First-principles data

We ran r2SCAN on TlSr2SbO6 in R-3 and found that its density is 7.07 g/cm³, its energy relative to competing phases is 14 meV/atom and its cohesive energy (E_coh) is 4.64 eV per atom.

We ran r2SCAN on Fe2BiO in I41/amd and found that its density is 7.88 g/cm³, its energy relative to competing phases is 403 meV/atom, its cohesive energy (E_coh) is 3.93 eV per atom and its D(E_F) is 0.45 per eV per atom.